Computed values

low-density a-InGaZnO4 model with ρ = 4.75 g·cm⁻³, H atom (of a hydroxyl; nearest O at 1.000 and 1.69 Å; its O has Ga at 1.93 Å (which has 4 O), In at 2.13 Å (5 O)) at interstitial H (charge -1; as a hydroxyl; nearest metals Ga at 2.4 Å, In at 2.5 Å, Zn at 2.7 Å, In at 2.9 Å and In at 3.0 Å); HSE06 on r2SCAN geometries (remark: such values missed their lab check, which had only other elements; a learned potential made the glass; metals trap two of the electrons, and in HSE06 such forms are almost never as stable as charge +1); quadrupole coupling C_Q of ²H: 0.196 MHz; field-gradient asymmetry η: 0.06